Computed values

Q: What does HSE06 on r²SCAN geometries give for an O atom (bonded to 2 In, 1 Ga and 1 Zn; 3.86 Å from the defect) at an O vacancy (charge 0; the missing O was bonded to 1 In, 1 Ga and 1 Zn; nearest metals Zn at 1.7 Å, In at 2.0 Å, Ga at 2.6 Å, Zn at 3.2 Å and Ga at 3.6 Å) in amorphous oxide with a metal composition of In:Ga:Zn = 1:3:2 (remark: such values missed their lab check; a learned potential made the glass)?
A: The electric quadrupole coupling constant C_Q of the O-17 nucleus is -4.03 MHz.

Q: What does LAK on r²SCAN geometries give for an O atom (bonded to 1 Ga and 2 Zn; 2.71 Å from the defect) at interstitial H (charge -1; as H on metal; nearest metals In at 1.8 Å, Zn at 2.0 Å, Zn at 2.4 Å, Zn at 2.5 Å and In at 3.2 Å) in underdense amorphous InGaZnO₄ of density 5.24 g/cm³ (remark: such values missed their lab check; a learned potential made the glass; usually not the lowest form at this charge)?
A: The electric quadrupole coupling constant C_Q of the O-17 nucleus is 4.28 MHz.